compound & system & method & remark & molecular adsorption energy (negative if bound) [eV] \\
\hline
amorphous Si₃N₄ surface with 4.3 NH₂ nm⁻² and 4.3 NH nm⁻² & tricarbonyl(trimethylenemethane)ruthenium adsorbed on a full inhibitor layer of 2,2,6,6-tetramethyl-3,5-heptanedione (enol) (bound by Hthd + NH2* → C11H19O2* + NH3; 1.7 per nm²), 1.16 nm² cell & r2SCAN+rVV10 & not checked against measurements; one patch of a glass that a learned potential made; the slab has a lower form & -0.52 \\